First-principles data

At the hybrid DFT (HSE06) level, Co on Ga's site in β-Ga2O3 (C2/m) (on the Ga site with 6 O neighbours at a mean 2.00 Å, net spin 2 μB at charge 0 and 3 μB at charge -1, in a metastable form at charge 0) (remark: a lower electronic state was found; the host also self-traps holes; such values missed their lab check) shows an emission width at 0 K (hole capture at charge -1) of 0.56 eV.